Computed values

| compound | space group | case | method | remark | result |
|---|---|---|---|---|---|
| CH5NO2 | No. 7 | pressure: 4 GPa | r2SCAN+D3(BJ) | - | lowest optical phonon at the zone centre (negative if imaginary) 55.23 cm⁻¹ |
| HfZr3Au2 intermetallic | No. 99 | - | PET-OMat-S (machine-learned potential) | - | lowest optical phonon at the zone centre (negative if imaginary) 53.34 cm⁻¹ |
| Ga3AsBi2 | P3m1 | - | DFT-r2SCAN | metallic, and in good metals electrons carry most of the heat; the lattice part leaves out scattering by electrons, so may be too high | lowest optical phonon at the zone centre (negative if imaginary) 30.67 cm⁻¹; mean lattice thermal conductivity at 300 K 9.163 W/(m K); lattice thermal conductivity across the c axis at 300 K 9.535 W/(m K); mean lattice thermal conductivity at 300 K with a single isotope of each element 9.223 W/(m K) |
| AlHf4N4 | I4/m | at 16 GPa | MACE-MPA-0 (machine-learned potential) | - | lowest optical phonon at the zone centre (negative if imaginary) 102.1 cm⁻¹ |
| indium aluminum gallium sulfide In2AlGaS6 | No. 1 | cell parameters taken from In2AlGaSe6 | DFT-PBEsol | - | lowest optical phonon at the zone centre (negative if imaginary) 51.41 cm⁻¹; mean electronic relative permittivity 5.644; long-wavelength refractive index (mean over directions) 2.376 |
| Ba2Ag2Al intermetallic | No. 71 | - | HSE12s | - | lowest optical phonon at the zone centre (negative if imaginary) 63.17 cm⁻¹ |
| Sr2CdBi2 intermetallic | No. 36 | - | DFT-r2SCAN | - | lowest optical phonon at the zone centre (negative if imaginary) 41.62 cm⁻¹ |
| Sn5MgS4Te2 | No. 156 | cell parameters taken from Cd5MgS4Te2 | DFT-r2SCAN | - | lowest optical phonon at the zone centre (negative if imaginary) -29.87 cm⁻¹ |
| strontium hafnium oxide SrHfO3 | No. 63 | ε_biax = -1.5% in the (010) plane | DFT-r2SCAN | - | lowest optical phonon at the zone centre (negative if imaginary) -50.23 cm⁻¹; mean electronic relative permittivity 4.096; long-wavelength refractive index (mean over directions) 2.024 |
| InAl2NP2 | No. 44 | pressure: 4 GPa | DFT-r2SCAN | - | lowest optical phonon at the zone centre (negative if imaginary) 129.4 cm⁻¹; mean lattice thermal conductivity at 300 K 34.04 W/(m K); mean lattice thermal conductivity at 300 K with a single isotope of each element 34.14 W/(m K) |
| scandium germanide ScGe | No. 63 | - | HSEsol | - | lowest optical phonon at the zone centre (negative if imaginary) 120.0 cm⁻¹ |
| cadmium zinc oxide CdZn2O3 | No. 156 | - | DFT-r2SCAN | - | lowest optical phonon at the zone centre (negative if imaginary) 46.86 cm⁻¹ |
| Cu3Au-type TiIr3 | - | ε_biax = +1% in the (001) plane | DFT-HSE06 | - | lowest optical phonon at the zone centre (negative if imaginary) 128.1 cm⁻¹ |
| TiFe4Au intermetallic | No. 216 | - | DFT-PBEsol | doubtful | lowest optical phonon at the zone centre (negative if imaginary) 137.8 cm⁻¹ |
| YZn3InO6 | R3m | - | DFT-r2SCAN | - | lowest optical phonon at the zone centre (negative if imaginary) 50.73 cm⁻¹; mean electronic relative permittivity 4.316; long-wavelength refractive index (mean over directions) 2.078 |
| Cs2Na3LiSbAs | Pm | - | DFT-r2SCAN | - | lowest optical phonon at the zone centre (negative if imaginary) 28.65 cm⁻¹ |
| Sr4SiGeO8 | No. 22 | shear strain of +2.25% between the [100] and [001] directions | DFT-PBEsol | - | lowest optical phonon at the zone centre (negative if imaginary) 69.52 cm⁻¹ |
| GaAl4N2As3 | I-4m2 | - | PET-OMat-S (machine-learned potential) | - | lowest optical phonon at the zone centre (negative if imaginary) 75.88 cm⁻¹ |
| scandium yttrium aluminum nitride ScYAl2N4 | No. 10 | - | DFT-PBEsol | - | lowest optical phonon at the zone centre (negative if imaginary) 120.9 cm⁻¹ |
| cadmium silver titanium sulfide CdAg2TiS4 | No. 82 | - | DFT-r2SCAN | - | lowest optical phonon at the zone centre (negative if imaginary) 31.67 cm⁻¹ |
| Sn3PtS6Se2 | No. 156 | uniaxial [11-20] strain of -1.2% | rVV10 | - | lowest optical phonon at the zone centre (negative if imaginary) 16.22 cm⁻¹ |
| beryllium mercury zinc telluride BeHgZn2Te4 | No. 115 | - | SevenNet-l3i5 (machine-learned potential) | - | lowest optical phonon at the zone centre (negative if imaginary) 27.06 cm⁻¹ |
| A15 Mo3Sn | - | ε_biax = -3% in the (001) plane | CHGNet 0.3.0 (machine-learned potential) | - | lowest optical phonon at the zone centre (negative if imaginary) 82.99 cm⁻¹ |
| wurtzite MgTe | No. 186 | - | PET-OMAD-S+D3(BJ) (machine-learned potential) | - | lowest optical phonon at the zone centre (negative if imaginary) 26.25 cm⁻¹; mean lattice thermal conductivity at 300 K 6.425 W/(m K); lattice thermal conductivity across the c axis at 300 K 6.091 W/(m K); lattice thermal conductivity along the c axis at 300 K 7.093 W/(m K); mean lattice thermal conductivity at 300 K with a single isotope of each element 6.623 W/(m K) |